Simulation summary

## [VOF(OH)(H₂O)₃]+ in water, distorted octahedral, singlet
B3LYP-D4/C-PCM with no outer waters results
d(V–F): 1.776 Å
d(V–O_oxo): 1.564 Å
r(V-OH): 1.762 Å
shortest V–O(water) distance: 2.082 Å
maximum V–O distance to coordinated water: 2.288 Å